{"formula": "vacuum-separated HfO2 (001) slab containing 6 cation planes and constructed from the tetragonal structure (space group P42/nmc)", "case": "planes indexed in a 3.6 Å × 3.6 Å × 5.2 Å cell, peroxide-type O adatom coverage of 2 per 25 Å² cell on each face", "xc": "r²SCAN+rVV10", "remark": "not checked against measurements; the bare film is only metastable; it may have no barrier to the lower form; only metastable", "E_ads per O bound as peroxide (vs. bare film + O2, negative if favorable) [eV]": 0.283, "shift in bulk-based ionization potential from the bare-slab value (averaged over both surfaces) [eV]": 0.33}
{"formula": "substrate-free ZrO2 film with a thickness of 6 cation layers, cut parallel to the (001) plane of the polar Pca21 crystal", "case": "c is the polar axis, NH on O sites at 1 per 27 Å² on each surface, faces assigned from the as-cleaved polarization", "xc": "one-shot HSE06 on r²SCAN+rVV10 orbitals and geometries", "remark": "not checked against measurements; the film left that phase as it relaxed, and what it became depends on the search; rough, as the bare film leaves this phase", "substitution energy relative to the clean slab, per O replaced by NH, with NH3 as reactant and H2O as by-product (negative if exothermic) [eV]": 1.104}
{"formula": "slab model of the antipolar orthorhombic Pbca Hf0.5Zr0.5O2 (100) surface (free-standing, 6 cation layers)", "case": "indexed with a = 10.0 Å, b = 5.2 Å, c = 5.1 Å, Hf and Zr on alternating planes, each surface with 1 × (2 Cl in place of one O) per 27 Å²", "xc": "r²SCAN+rVV10", "remark": "not checked against measurements; the bare film is only metastable", "ΔE_rxn per O exchanged for 2 Cl (clean-slab reference, HCl consumed, H2O formed, negative if favored) [eV]": -1.687, "shift in bulk-based ionization potential from the bare-slab value (averaged over both surfaces) [eV]": 1.15}
{"formula": "a free-standing (0001) film of 7 cation layers cut from wurtzite (P63mc) AlN", "case": "2×2 cell, with 3 × (OH⁻ added on the positive face and H⁺ added on the negative face) per 33 Å² cell", "xc": "r²SCAN on r²SCAN+rVV10 geometries", "remark": "not checked against measurements; the bare film is only metastable", "reaction energy relative to the bare film per pair of charges added to the surfaces, with uptake of H2O (negative if favorable) [eV]": -5.583}
{"formula": "a free-standing (0001) film of 6 cation layers cut from wurtzite (P63mc) ZnO", "case": "2×2 cell, with 1 × (O²⁻ added on the positive face and O²⁻ taken off on the negative face) per 36 Å² cell", "xc": "LDA on r²SCAN+rVV10 geometries", "remark": "not checked against measurements; unsure, as the film's gap is nearly or fully closed in r2SCAN+rVV10; the bare film is only metastable", "ΔE per added surface charge pair vs. the bare slab (ΔE < 0 is favorable) [eV]": -0.065}